DFT results

compound; case; functional; remark; result
Si(100)-(2×1), with one H on each dimer atom; "etch step (*Si)SiF3 + HCl(g) → *SiH + SiClF3(g) (HCl breaking the last Si-Si back bond; once the site has reacted with 2 HF), 1.18 nm² cell"; transition-state theory on r2SCAN+rVV10; "this method missed its lab check on barriers; a lower path may exist; other bonds change too"; "log10 of the rate of crossing the barrier in s⁻¹ (from the gas at 1 Torr, per free site, 25 °C) -23.5; log10 of the rate of crossing the barrier in s⁻¹ (from the gas at 1 Torr, per free site, 250 °C) -12.3; log10 of the rate of crossing the barrier in s⁻¹ (from the gas at 1 Torr, per free site, 600 °C) -6.2; log10 of the rate constant of crossing the barrier in s⁻¹ (from the adsorbed state, 25 °C) -17.1; log10 of the rate constant of crossing the barrier in s⁻¹ (from the adsorbed state, 250 °C) -4.9"
F/NH-terminated β-Si3N4(0001) (6.0 F/nm², 6.0 NH/nm²); etch step (*N)2(*NH)SiF + HF(g) → (*N)2SiF2···*NH2 (HF adding across the Si-N back bond (to *NH)), simulation box with 1.50 nm² in-plane area; transition-state theory on r2SCAN+rVV10; this method missed its lab check on barriers; "log10 of the rate of crossing the barrier in s⁻¹ (from the gas at 1 Torr, per free site, 25 °C) -12.2; log10 of the rate of crossing the barrier in s⁻¹ (from the gas at 1 Torr, per free site, 250 °C) -6.0; log10 of the rate of crossing the barrier in s⁻¹ (from the gas at 1 Torr, per free site, 600 °C) -2.7; log10 of the rate constant of crossing the barrier in s⁻¹ (from the adsorbed state, 25 °C) -6.7; log10 of the rate constant of crossing the barrier in s⁻¹ (from the adsorbed state, 250 °C) 0.9"
amorphous SiO2 slab with an areal density of 4.1 OH per nm²; etch step (*O)3Si(OH) + HF(g) → (*O)2SiF(OH) + *OH (HF breaking the Si-O back bond, with a neighbouring group of the surface as the proton's relay), site with one Si atom initially bonded to four O atoms (1.59, 1.61, 1.64, 1.65 Å), 1.45 nm² surface cell; transition-state theory on RPBE//r2SCAN+rVV10; "r2SCAN+rVV10 missed its lab check on barriers; one patch of a glass that a learned potential made; one site of one small amorphous model; the surface is metastable, as it has a lower form"; "log10 of the rate of crossing the barrier in s⁻¹ (from the gas at 1 Torr, per free site, 250 °C) -5.7; log10 of the rate of crossing the barrier in s⁻¹ (from the gas at 1 Torr, per free site, 600 °C) -2.5; log10 of the rate constant of crossing the barrier in s⁻¹ (from the adsorbed state, 25 °C) -8.8; log10 of the rate constant of crossing the barrier in s⁻¹ (from the adsorbed state, 250 °C) 0.0; log10 of the rate constant of crossing the barrier in s⁻¹ (from the adsorbed state, 600 °C) 4.6"
hydrogen-passivated germanium (110) surface; "reaction PH3(g) + H* → PH2* + H2(g) (exchange with a surface group; the two bonds swap partners) at a surface Ge atom, slab model with a 1.36 nm² lateral cell"; transition-state theory on ωB97M-V//r2SCAN+rVV10; not checked against measurements; "log10 of the rate of crossing the barrier in s⁻¹ (from the gas at 1 Torr, per free site, 300 °C) -17.8; log10 of the rate of crossing the barrier in s⁻¹ (from the gas at 1 Torr, per free site, 400 °C) -14.7; log10 of the rate of crossing the barrier in s⁻¹ (from the gas at 1 Torr, per free site, 500 °C) -12.3; log10 of the rate constant of crossing the barrier in s⁻¹ (from the adsorbed state, 300 °C) -10.4"
otherwise H-covered Si(001)-2×1, with one Ge atom just under the site; reaction SiH2Cl2(g) → SiH2Cl* + Cl* (dissociative adsorption) at the two atoms of one dimer (bare Si and bare Si), 2.36 nm² cell; transition-state theory on r2SCAN+rVV10; this method missed its lab check on barriers; "log10 of the rate of crossing the barrier in s⁻¹ (from the gas at 1 Torr, per free site, 400 °C) 3.0; log10 of the rate of crossing the barrier in s⁻¹ (from the gas at 1 Torr, per free site, 600 °C) 2.7; log10 of the rate of crossing the barrier in s⁻¹ (from the gas at 1 Torr, per free site, 800 °C) 2.5; log10 of the rate of crossing the barrier in s⁻¹ (from the gas at 1 Torr, per free site, 1000 °C) 2.4; log10 of the rate constant of crossing the barrier in s⁻¹ (from the adsorbed state, 400 °C) 11.3; log10 of the rate constant of crossing the barrier in s⁻¹ (from the adsorbed state, 600 °C) 11.4"